Simulation summary

compound & case & theory & remark & transition level below conduction band (+1/0) [eV] & transition level above valence band (+1/0) [eV] \\
\hline
one N atom replacing one O atom in amorphous In-Ga-Zn oxide (In:Ga:Zn atomic ratio 2:1:3) & O site with Ga, Zn, Ga neighbours at 1.86, 1.95, 1.95 Å in the undoped host & HISS & a learned potential made the glass; not checked against measurements, and a related check on crystals missed; a single hole may be bound too weakly; one site in one model & 0.33 & 2.79 \\